Formula & System & Method & Remark & Quadrupole coupling C_Q of ¹⁷O [MHz] \\
\hline
InGaZnO4 (amorphous, quench rate = 3 K/ps) & O atom (bonded to 1 In, 2 Ga and 1 Zn at 1.89 to 2.23 Å), defect-free, melt-quenched sample 3 & HSE06 on r2SCAN geometries & such values missed their lab check; a learned potential made the glass & -3.00 \\